DFT results

tetragonal VMg3S4 (No. 139); r2SCAN+rVV10; largest atomic moment 2.45 μB; magnetisation 0.00 T; lead of parallel spins over the best other order -63 meV per magnetic atom
monoclinic TiMgO2 (No. 12); r2SCAN+U; largest atomic moment 1.16 μB; magnetisation 0.00 T; lead of parallel spins over the best other order -191 meV per magnetic atom
MgV4O9 (P4/n); r2SCAN+U; largest atomic moment 0.71 μB; magnetisation 0.00 T; lead of parallel spins over the best other order -3 meV per magnetic atom
tetragonal NiUC2 (No. 129); r²SCAN; largest atomic moment 1.01 μB; magnetisation 0.47 T; size of the spin polarisation at Fermi level 38 %; lead of parallel spins over the best other order 19 meV per magnetic atom
Sr3Ru2Sb4O18 (P-31m); r²SCAN; largest atomic moment 1.41 μB; magnetisation 0.00 T; lead of parallel spins over the best other order -234 meV per magnetic atom
K2FeO4 (Pnma); HSE06 (remark: the magnetic order is undecided); largest atomic moment 1.42 μB; magnetisation 0.00 T; lead of parallel spins over the best other order -1 meV per magnetic atom
hexagonal Na3Se4 (No. 187); r2SCAN+rVV10 (remark: the magnetic order is undecided); largest atomic moment 0.20 μB; magnetisation 0.00 T; size of the spin polarisation at Fermi level 0.00 %; lead of parallel spins over the best other order -4 meV per magnetic atom
cubic Fe5Zr (No. 216); r²SCAN; largest atomic moment 3.14 μB; magnetisation 1.68 T; size of the spin polarisation at Fermi level 32 %; lead of parallel spins over the best other order 218 meV per magnetic atom
1T-NiLi2O2; r²SCAN; largest atomic moment 1.63 μB; magnetisation 0.00 T; lead of parallel spins over the best other order -1 meV per magnetic atom
FeVF4 (Cmmm); r2SCAN+U; largest atomic moment 3.46 μB; magnetisation 0.16 T; lead of parallel spins over the best other order -20 meV per magnetic atom
hexagonal Al2Nb2ZrHf3 (No. 187); r²SCAN (remark: the magnetic order is undecided); largest atomic moment 0.10 μB; magnetisation 0.01 T; size of the spin polarisation at Fermi level 5 %
monoclinic Ta5Se8 (No. 12); r2SCAN+rVV10; largest atomic moment 0.53 μB; magnetisation 0.00 T; size of the spin polarisation at Fermi level 0.00 %; lead of parallel spins over the best other order -5 meV per magnetic atom